Simulation summary

| Compound | System | Functional | Remark | Result |
|---|---|---|---|---|
| Co substituting for Si at the Σ3 (112)[1-10] symmetric tilt boundary in fluorite CoSi2 | one antisite atom per 1.04 nm², at an Si site 2.1 Å from the boundary plane | DFT (r2SCAN) | not checked against measurements | impurity segregation energy with respect to a substitutional lattice site in bulk CoSi2 (negative if bound) -0.28 eV |
| B substituting for Si at the coincidence interface of Si-terminated CoSi2(111) with two sheets of graphene | substituting on the most open Si site, one solute atom per 1.10 nm², matched at 3:7 surface cells, rotated by 10.9°, graphene strained by 0.1% and 0.1% | r²SCAN+rVV10 | not checked against measurements; an idealized interface, with no sites tried inside the graphene | impurity segregation energy with respect to a substitutional lattice site in bulk CoSi2 (negative if bound) -0.56 eV |
| Si substituting for Co at the coincidence interface of Si-terminated CoSi2(111) with N-terminated WC-type TaN(0001) | interface area per antisite atom 0.86 nm², commensurate at 7:12 surface cells, 10.9° twist, TaN strains -2.2% / -2.2% | DFT-PBEsol | not checked against measurements; an idealized interface, with no sites tried inside the TaN; a lower structure may exist; the clean interface may be only metastable | minimum segregation energy over all sites, relative to a substitutional site in bulk CoSi2 (negative if bound) -1.16 eV |
| Al-for-Si substitution at the Ti(0001)/Si-terminated CoSi2(111) CSL interface | one impurity atom per 0.86 nm², near-coincidence match of 7:12 surface cells, in-plane rotation 10.9°, misfit accommodated by straining the titanium -2.2% and -2.2% | RPBE | not checked against measurements; an idealized interface, with no sites tried inside the Ti; the partner has distorted; the interface was relaxed in a higher electronic state | minimum segregation energy over all sites, relative to a substitutional site in bulk CoSi2 (negative if bound) -0.26 eV |
| Cl substituting for Si at the coincidence interface of Si-terminated CoSi2(111) with N-terminated wurtzite AlN(000-1) | on the highest-compression Si site, 1 solute per 1.10 nm², 9:13 surface-cell ratio, 13.9° in-plane rotation, AlN under 0.7% and 0.7% strain | DFT (r2SCAN) | not checked against measurements; an idealized interface, with no sites tried inside the AlN; may not be fully relaxed | impurity segregation energy with respect to a substitutional lattice site in bulk CoSi2 (negative if bound) -0.18 eV |
| Ti substituting for Co at the coincidence interface of Si-terminated CoSi2(111) with β-Si3N4(0001) | one solute atom per 0.49 nm², matched at 4:1 surface cells, rotated by 0°, Si3N4 strained by -1.2% and -1.2% | DFT (r2SCAN) | not checked against measurements; an idealized interface, with no sites tried inside the Si3N4 | minimum segregation energy over all sites, relative to a substitutional site in bulk CoSi2 (negative if bound) -0.56 eV |